First-principles data

chalcopyrite CdGeP2 in I-42d, (116) surface by r2SCAN → E$_{surf}$ 0.8 J m⁻²
KAu$_{4}$Ga$_{6}$ (001) surface in I4/mmm, differently terminated by r2SCAN → E$_{surf}$ 0.6 J m⁻²